MgO, platinum replacing magnesium ($\mathrm{Pt_{Mg}}$), 1×10²⁰ cm⁻³ of defects in the +2 charge state, neglecting phonon-carrier scattering | HSE06 (partly with r2SCAN force constants) + T-matrix and Boltzmann transport (remark: the same calculation in r2SCAN missed its lab check on dopants that give free carriers) | mean phonon-defect scattering rate from the mass change alone (2 THz): 12 ns⁻¹ | mean phonon-defect scattering rate from the mass change alone (3 THz): 550 ns⁻¹ | mean phonon-defect scattering rate from the mass change alone (4 THz): 170 ns⁻¹ | mean phonon-defect scattering rate from the mass change alone (6 THz): 46 ns⁻¹ | mean phonon-defect scattering rate from the mass change alone (8 THz): 26 ns⁻¹ | mean phonon-defect scattering rate from the mass change alone (12 THz): 22 ns⁻¹
P at the Mo/SiO$_{2}$ coincidence phase boundary, (110) plane of Mo against the O-terminated (0001) plane of α-quartz SiO$_{2}$, solute at its lowest-energy site, one per 1.19 nm², with SiO$_{2}$ strained -0.9% and -4.3% to fit a 17:6 surface-cell match at 4.7° rotation | r2SCAN meta-GGA (remark: an idealized interface, with no sites tried inside the SiO2; the partner has distorted) | shortest P-Mo distance from the solute: 2.48 Å | shortest P-O distance from the solute: 3.27 Å | Bader charge of the P solute: -0.89 e | Voronoi volume of the P solute: 16.2 Å³
zinc-blende InP in F-43m, O on P's site, charge -1, no free-carrier scattering, 1e20 defects/cm³ | HSE06 (partly with r2SCAN force constants) + T-matrix and Boltzmann transport (remark: the same calculation in r2SCAN missed its lab check on dopants that give free carriers; the defect's scattering is probably a little low; from a small supercell, whose images affect the defect strongly) | lattice thermal conductivity at 200 K: 42.7 W/(m K) | lattice thermal conductivity at 400 K: 23.8 W/(m K) | lattice thermal conductivity at 600 K: 16.5 W/(m K)
hydrolysis of the Ge–O bond of Ge(OH)$_{3}$-OSiH$_{3}$ (a cluster model of SiGe oxide) in aqueous solution, microsolvated by 3 additional waters, in pure water, associative channel | ωB97M-V/C-PCM//B3LYP-D4 (remark: this method missed its lab check) | Gibbs energy of the reactant complex relative to the separated reactants (25 °C): 14.6 kJ/mol | Gibbs energy of the first transition state relative to the separated reactants (Ge-O forms, 25 °C): 25.6 kJ/mol | Gibbs energy of the first intermediate relative to the separated reactants (adduct, 25 °C): 28.7 kJ/mol | Gibbs energy of the second intermediate relative to the separated reactants (adduct, 25 °C): 55.4 kJ/mol | Gibbs energy of the third intermediate relative to the separated reactants (adduct, 25 °C): 40.9 kJ/mol | Gibbs energy of the product complex relative to the separated reactants (25 °C): 28.0 kJ/mol
the gas-phase dissociation SiCl3(NMe2) → SiCl3 + NMe2 | r2SCAN-D4//ωB97X-D3(BJ) (remark: not checked against measurements) | bond dissociation energy at 0 K: 3.77 eV
InGaZnO$_{4}$ in the amorphous state, Zn atom (bonded to 4 O; 3.96 Å from the defect) at an O vacancy holding one H (charge +1; as H on metal; the missing O was bonded to 1 In, 1 Ga and 1 Zn; nearest metals Ga at 2.0 Å, Zn at 2.0 Å, In at 2.5 Å, Zn at 3.2 Å and In at 3.4 Å) | LAK on r2SCAN geometries (remark: such values missed their lab check; a learned potential made the glass; the sign means little, as η is near 1) | quadrupole coupling C_Q of ⁶⁷Zn: -20.9 MHz
the gas-phase dissociative electron attachment e⁻ + GaF2Br → GaFBr⁻ + F | CCSD(T)//ωB97X-D3(BJ) (remark: not checked against measurements) | thermochemical threshold energy at 0 K: 2.17 eV
a single N adatom on Ta(110) | transition-state theory on r2SCAN+rVV10 (remark: this method missed its lab check on barriers) | rate per path of hopping in the easiest direction (25 °C): 4e-14 s⁻¹ | rate per path of hopping in the easiest direction (100 °C): 7.5e-09 s⁻¹ | rate per path of hopping in the easiest direction (250 °C): 0.0078 s⁻¹ | rate per path of hopping in the easiest direction (400 °C): 17 s⁻¹
solid Al2(C5H12N2)(Me)4, molecular crystal, space group P2/c, Z = 2 in the primitive cell | rev-vdW-DF2 (remark: this method missed its lab check on differences between like compounds; this functional's sublimation energies depend on the pseudopotentials) | static sublimation energy (no vibrations): 108.1 kJ/mol | sublimation enthalpy at 298 K: 103.1 kJ/mol | energy to separate the crystal into unrelaxed molecules: 110.0 kJ/mol | energy change of a free molecule on relaxing from its shape in the crystal: -1.9 kJ/mol
free-standing SnO$_{2}$ in the rutile structure (P42/mnm, (001) slab, thickness = 11 cation layers), nothing adsorbed on either face | LDA on r2SCAN+rVV10 geometries (remark: not checked against measurements) | surface energy (mean of both faces): 2.24 J/m² | energy relative to the bulk rutile (P42/mnm) phase: 574.2 meV per cation | magnitude of the difference between its faces' vacuum levels: 0.00 eV
ordered Hf$_{0.5}$Zr$_{0.5}$O$_{2}$ in P$\bar{1}$, interstitial nitrogen ($\mathrm{N_{i}}$), ordered alloy | r2SCAN meta-GGA | Bader charge of the N atom (defect charge +3): 0.49 e | Bader charge of the N atom (defect charge +2): 0.18 e | Bader charge of the N atom (defect charge +1): -0.17 e | Bader charge of the N atom (defect charge -1): -0.91 e
Cl⁺ fragment ion production via e⁻ + CFCl$_{2}$ → CFCl + Cl⁺ + 2e⁻ in the gas phase | CCSD(T)//ωB97X-D3(BJ) (remark: not checked against measurements) | thermochemical threshold energy at 0 K: 15.33 eV
CH3I adsorbed on Si-terminated MnP-type RhSi(011) (axes b < a < c) | detailed balance with unit sticking on rev-vdW-DF2 (remark: this method missed its lab check on binding energies) | log10 of the desorption rate constant in s⁻¹ (200 °C): 8.3 | log10 of the desorption rate constant in s⁻¹ (300 °C): 9.4 | log10 of the desorption rate constant in s⁻¹ (400 °C): 10.1
isolated system of one neutral iron atom and one neutral thallium atom, vs. E$_{cm}$, classical scattering on the repulsive part of V(r), lowest state found | scalar-relativistic r2SCAN (remark: not checked against measurements) | momentum-transfer cross section (at 100 eV): 4.74 Å² | momentum-transfer cross section (at 300 eV): 2.96 Å² | momentum-transfer cross section (at 1000 eV): 1.64 Å² | momentum-transfer cross section (at 3000 eV): 0.910 Å²
bare (110) face of RuAl, F atom (in F4W; bonded to W, and to Al of the surface) of reacted WF6 (split into F4W (on Al and Ru) and 2 × F (on Al and Ru)), coverage 1.00 × 10¹⁴ cm⁻² | RPBE ΔSCF on r2SCAN+rVV10 geometries (remark: its lab check passed, but had no case like this; other products may be lower) | core-level F 1s binding energy (from the Fermi level, calibrated to one measured line): 685.11 eV
[PtCl4(OH)2]2− in water, singlet with an octahedral ligand arrangement | ωB97M-V/SMD//B3LYP-D4 with no outer waters | intrinsic atomic orbital charge on Pt: 1.37 e | mean intrinsic atomic orbital charge per Cl ligand: -0.56 e | mean intrinsic atomic orbital charge per hydroxide ligand: -0.56 e | intrinsic atomic orbital charge on the most positive H: 0.373 e
oxygen vacancy in an Pt(111)/m-HfO$_{2}$(010)/Pt(111) electrode stack, interface 2, m-HfO$_{2}$ side, 9.7 Å from the electrode's surface plane, site bonded to 3 Hf, 9.4×10¹³ /cm² | LAK (remark: one site in one model; includes a false magnetism of the electrode) | charge state at the electrode's Fermi level: 2 e | number of Bader electrons that the electrode gains from the defect: 0.85
the reaction AlH3* + CuI* → AlH3I* + Cu* on Al-terminated θ-CuAl2(001) | harmonic transition-state theory on optB88-vdW//rev-vdW-DF2 (remark: the same calculation in rev-vdW-DF2 missed its lab check on barriers; the surface itself rearranges) | log10 of the backward rate constant in s⁻¹ (300 °C, per site at unit coverages): 9.6
Co dopant on the Zn sublattice at the (21$\bar{3}$0)-plane 180° domain wall in wurtzite ZnO, IDB* domain wall, kink-to-kink distance 2½ cells, step carried by the kinks already present, charge state q = 0, planar defect density of 1 per 89 Å² of wall | HSE06 on r2SCAN+rVV10 geometries (remark: not checked against measurements) | binding energy to the wall (positive if they attract): 0.000 eV | size of its energy difference between the two domains: 0.001 eV
free-standing (112) slab of tetragonal (P42/nmc) ZrO$_{2}$ with 8 cation layers, orientation given for a 3.6 × 3.6 × 5.2 Å bulk cell, each surface carrying 3 adsorbed H$_{2}$O per 37 Å² | LDA on r2SCAN+rVV10 geometries (remark: the same calculation in r2SCAN+rVV10 missed its lab check; it may have no barrier to the lower form; only metastable) | surface energy (mean of both faces, relative to the crystal and free H2O at 0 K): -0.47 J/m² | energy change from the bare film (per H2O taken up, negative if favorable): -1.744 eV
Ta(NH$_{2}$)F$_{2}$* dissociation to Ta(NH)F$_{2}$* + H* over ε-TaN(10$\bar{1}$1) with N termination | rev-vdW-DF2 (remark: this method missed its lab check) | activation barrier from the adsorbed reactant: 1.05 eV
wurtzite AlN with Ca on 25% of the cation sites and Ta on 12.5% of the cation sites, stress-free, one quasi-random Al30Ca12Ta6N48 cell | DFT (PBEsol) (remark: not checked against measurements) | lattice constant a: 3.321 Å | lattice constant c: 5.157 Å
unsupported (11$\bar{2}$0) slab of corundum-type α-Ga$_{2}$O$_{3}$ (space group R$\bar{3}$c) containing 6 cation layers, orientation given for a 5.0 × 5.0 × 13.4 Å bulk cell, each surface carrying 4 adsorbed H$_{2}$O per 39 Å² | LDA on r2SCAN+rVV10 geometries (remark: the same calculation in r2SCAN+rVV10 missed its lab check) | surface energy (mean of both faces, relative to the crystal and free H2O at 0 K): -1.01 J/m² | energy change from the bare film (per H2O taken up, negative if favorable): -1.677 eV
amorphous HfO$_{2}$ film on amorphous SiO$_{2}$, Si atom (bonded to 3 O at 1.65 to 1.68 Å; 1.6 Å from the defect's centre; 3.3 Å into the amorphous SiO2 from the interface) at an O vacancy (charge -1; spin moment 1 μB; 3.1 Å into the amorphous SiO2 from the interface) in a stack | PBEsol ΔSCF on HSE06 geometries (remark: atoms' shifts narrowly missed their lab check; one small model of the interface; the frozen core made Si's shifts 12% too large in test molecules) | initial-state part of the Si 2p shift (relative to the same atom without the defect): -1.49 eV | final-state (screening) part of the Si 2p shift (relative to the same atom without the defect): -0.85 eV
Si$_{0.5}$Ge$_{0.5}$(100)-(2×1) slab with every dimer atom bonded to a single F, etch step (*Ge)SiF3 → *GeF + SiF2(g) (SiF2 leaving; once the site has reacted with 2 F2), initial Si site coordination: 3 F at 1.56/1.59/1.59 Å + 1 Ge at 2.36 Å, A$_{cell}$ = 1.22 nm² | r2SCAN+rVV10 (remark: this method missed its lab check on desorption; one random arrangement of the alloy; other bonds change too) | reaction energy (to the separated products): 3.46 eV
a-Si$_{3}$N$_{4}$ with 4.3 NH$_{2}$/nm² and 4.3 NH/nm², p-toluidine adsorbed, simulation cell cross-section 1.16 nm² | r2SCAN+rVV10 (remark: not checked against measurements; one patch of a glass that a learned potential made; the slab has a lower form) | molecular adsorption energy (negative if bound): -0.91 eV
coherent epitaxial Mo film on Ru(0001), θ = 1 ML | r2SCAN+rVV10 | work function: 5.18 eV | shortest distance from the first layer to substrate Ru: 2.65 Å | Bader charge per atom of the first layer: 0.20 e | magnitude of the top layer's Hirshfeld spin moment per atom: 0.00 μB | top layer's d-band centre relative to the Fermi level: -0.01 eV
pristine Mo(110), O atom (bonded to H and C, and to Mo of the surface) of intact adsorbed EtCOOH, coverage 0.89 × 10¹⁴ cm⁻² | RPBE ΔSCF on r2SCAN+rVV10 geometries (remark: not checked against measurements) | core-level O 1s binding-energy shift (relative to O bonded to H and C in gaseous EtCOOH, after adding the adsorbate-free surface's work function): -2.00 eV
VSi2 in P6222, (10-12) surface, outer planes as cut: Si/VSi/V/VSi at depths of 0.0/0.4/0.8/1.2 Å | rev-vdW-DF2 (remark: not checked against measurements) | work function: 4.51 eV [lab value: VSi2 (P6222): work function = 3.2 eV (298 K)]
gaseous PtBr4⁺, quartet, cation of: platinum tetrabromide | B2GP-PLYP-D3(BJ)//ωB97X-D3(BJ) (remark: a ground state's spin is unsure) | electronic energy of the doublet relative to the quartet: 0.11 eV
Si(100)-(2×1), with one F on each dimer atom, etch step (*Ge)SiF3 + HF(g) → *GeH + SiF4(g) (HF breaking the last Si-Ge back bond; once the site has reacted with 2 F2; Ge in place of two of the site's Si neighbours), 1.18 nm² cell | r2SCAN+rVV10 (remark: other bonds change too) | zero-point correction to the reaction energy (from the separated reactants to the separated products): 0.01 eV
O at an interstitial site in amorphous In-Ga-Zn oxide (In:Ga:Zn = 3:2:1 at. ratio), at a site where it rests at charge 0 as a peroxide ion, with O bonded to Ga at 1.93 Å, In at 2.28 Å, and O bonded to In at 2.25 Å, Fermi level at the conduction band minimum, against ½O2 | HSE06 (relaxed in HSE06) (remark: a learned potential made the glass; not checked against measurements, and a related check on crystals missed; one site in one model) | formation energy (charge -2): -0.89 eV